Computed values

With LAK ΔSCF on r2SCAN geometries, we obtain for the metal atom (of those within 4 Å) whose 1s level changes most at interstitial H (charge +1) in a-InGaZnO (In:Ga:Zn = 1:4:1) (remark: not checked against measurements; a learned potential made the glass; some sites include a lasting rearrangement of the glass) a Ga 2p binding energy shift scatter (1σ, 7 sites where the selected atom is Ga) of 0.21 eV. With LAK ΔSCF on r2SCAN geometries, we obtain for the metal atom (of those within 4 Å) whose 1s level changes most at interstitial H (charge +1) in a-InGaZnO (In:Ga:Zn = 2:3:1) (remark: not checked against measurements; a learned potential made the glass) a Ga 2p binding energy shift scatter (1σ, 5 sites where the selected atom is Ga) of 0.27 eV. Calculations on a metal with a share of the trapped electrons at interstitial H (charge -1; with two electrons trapped on metals) in amorphous Ga-Zn-O with Ga:Zn = 5:1 with r2SCAN ΔSCF (remark: not checked against measurements; a learned potential made the glass; some sites may ionize in a larger cell; some sites include a lasting rearrangement of the glass; most sites are probably less stable than at charge +1) yield a Ga 2p binding energy shift scatter (1σ, 12 sites where the selected atom is Ga) of 0.32 eV. Calculations on a metal with a share of the trapped electrons at an O vacancy holding one H (charge -1; with two electrons trapped on metals) in a-InGaZnO (In:Ga:Zn = 1:3:2) with r2SCAN ΔSCF (remark: not checked against measurements; a learned potential made the glass; some sites may ionize in a larger cell; some sites aren't minima in HSE06; some sites include a lasting rearrangement of the glass; most sites are probably less stable than at charge +1) yield a Ga 2p binding energy shift scatter (1σ, 14 sites where the selected atom is Ga) of 0.32 eV. With r2SCAN ΔSCF, we obtain for the nearest metal to an H on metal at an O vacancy holding one H (charge -1; with two electrons trapped on metals) in InGaZnO<sub>4</sub> quenched into the amorphous state at 270 K ps⁻¹ (remark: not checked against measurements; a learned potential made the glass; most sites may ionize in a larger cell; some sites aren't minima in HSE06; some sites include a lasting rearrangement of the glass; most sites are probably less stable than at charge +1) a Ga 2p binding energy shift scatter (1σ, 13 sites where the selected atom is Ga) of 0.22 eV. Calculations on the nearest metal to an H on metal at an O vacancy holding one H (charge +1) in a-InGaZnO (In:Ga:Zn = 2:1:2) with r2SCAN ΔSCF (remark: not checked against measurements; a learned potential made the glass) yield a Ga 2p binding energy shift scatter (1σ, 6 sites where the selected atom is Ga) of 0.11 eV. With r2SCAN ΔSCF, we obtain for the nearest metal to an H on metal at an O vacancy holding one H (charge +1) in amorphous Ga-Zn-O with Ga:Zn = 1:2 (remark: not checked against measurements; a learned potential made the glass; some sites include a lasting rearrangement of the glass) a Ga 2p binding energy shift scatter (1σ, 4 sites where the selected atom is Ga) of 0.14 eV. Calculations on a metal with a share of the trapped electrons at interstitial H (charge -1; with two electrons trapped on metals) in amorphous In-Ga oxide (In:Ga = 3:1) with r2SCAN ΔSCF (remark: not checked against measurements; a learned potential made the glass; some sites may ionize in a larger cell; some sites include a lasting rearrangement of the glass; most sites are probably less stable than at charge +1) yield a Ga 2p binding energy shift scatter (1σ, 4 sites where the selected atom is Ga) of 0.22 eV. With r2SCAN ΔSCF, we obtain for the metal atom (of those within 4 Å) whose 1s level changes most at an O vacancy (charge +2) in amorphous In-Ga-O with In:Ga = 1:2 (remark: not checked against measurements; a learned potential made the glass; some sites include a lasting rearrangement of the glass) a Ga 2p binding energy shift scatter (1σ, 6 sites where the selected atom is Ga) of 0.49 eV. With LAK ΔSCF on r2SCAN geometries, we obtain for the nearest metal to an H on metal at interstitial H (charge -1) in a-InGaZnO (In:Ga:Zn = 2:2:1) (remark: not checked against measurements; a learned potential made the glass; some sites include a lasting rearrangement of the glass; most sites probably have a lower form) a Ga 2p binding energy shift scatter (1σ, 10 sites where the selected atom is Ga) of 0.26 eV and a Zn 2p binding energy shift scatter (1σ, 7 sites where the selected atom is Zn) of 0.38 eV. With LAK ΔSCF on r2SCAN geometries, we obtain for the metal atom (of those within 4 Å) whose 1s level changes most at interstitial H (charge +1) in amorphous In-Ga-O with In:Ga = 1:5 (remark: not checked against measurements; a learned potential made the glass; some sites include a lasting rearrangement of the glass) a Ga 2p binding energy shift scatter (1σ, 7 sites where the selected atom is Ga) of 0.30 eV. Calculations on the nearest metal to an H on metal at an O vacancy holding one H (charge +1) in a-InGaZnO (In:Ga:Zn = 3:1:1) with HSE06 ΔSCF on r2SCAN geometries (remark: not checked against measurements; a learned potential made the glass) yield a Ga 2p binding energy shift scatter (1σ, 4 sites where the selected atom is Ga) of 0.26 eV.